Calculated properties

Crystal & Symmetry & System & Method & Remark & Substitution energy [eV] \\
\hline
ScIn$_2$Al$_3$N$_6$ & Cm & substitutional Hg on the Al site (Hg$_{\mathrm{Al}}$) (site 2 of 3), 1/9 substitution & SOGGA11 & doubtful: it includes the strain energy of another functional's geometry & 6.92 \\
WSTe & F$\bar{4}$3m & substitutional Cl on the S site (Cl$_{\mathrm{S}}$), 1/16 substitution & LDA & doubtful: it includes the strain energy of another functional's geometry & 0.33 \\
B20 PtAl & - & substitutional Co on the Al site (Co$_{\mathrm{Al}}$), 1/16 substitution & PBEsol & - & 2.75 \\
Pd$_{12}$CuIn$_3$ & P4/mmm & substitutional Sn on the In site (Sn$_{\mathrm{In}}$) (site 1 of 2), 1/6 substitution & LDA & doubtful: it includes the strain energy of another functional's geometry & -0.31 \\
AlB$_2$ & P$\bar{3}$m1 & substitutional Re on the Al site (Re$_{\mathrm{Al}}$), 1/18 substitution & PBEsol & - & 0.01 \\
MgLa$_2$GeO$_6$ & R$\bar{3}$ & substitutional Si on the Ge site (Si$_{\mathrm{Ge}}$), 1/4 substitution & BLYP & doubtful: it includes the strain energy of another functional's geometry & -3.46 \\
trirutile-type NiTa$_2$O$_6$ & - & substitutional Te on the Ta site (Te$_{\mathrm{Ta}}$), 1/8 substitution & HSE06 & doubtful: it includes the strain energy of another functional's geometry & 8.33 \\
In3Ga4As2Sb5 & P1 & S substituting for As (next to 3 Ga and 1 In), 1 in 4 & r²SCAN & doubtful & 0.08 \\
L12-ordered Au$_3$Cu & - & substitutional Ge on the Au site (Ge$_{\mathrm{Au}}$), 1/24 substitution & PET-OMat-S (machine-learned potential) & - & 0.33 \\
Cu2In2S3Te & C2 & Pb substituting for Cu, 1 in 8 & mBEEF & doubtful: it includes the strain energy of another functional's geometry & 1.20 \\
In2PAs & P4/mmm & Ge substituting for As, 1 in 8 & PET-OMAD-S (machine-learned potential) & - & 0.62 \\
SrTi2Nb2O6 & Cmmm & S substituting for O (3-fold site), 1 in 18 & HSE06 & doubtful: it includes the strain energy of another functional's geometry & 3.01 \\